First-principles data

H/Ge(100)-(2×1) with H-Ge-Ge-H dimers, etch step (*Ge)2Ge(OH)2 + H2O(g) → (*Ge)Ge(OH)3 + *GeH (H2O breaking the Ge-Ge back bond; once the site has reacted with 1 H2O), lateral cell size: 1.28 nm²; r2SCAN+rVV10; difference in outward supercell dipole between the transition state and the starting surface (TS minus surface): 0.06 e Å; TS Hirshfeld charge (reacting O atom): -0.19 e; TS Hirshfeld charge (reacting H atom): 0.03 e; dipole change Δμ per cell along the outward surface normal (adsorbed-product state minus starting surface): -0.10 e Å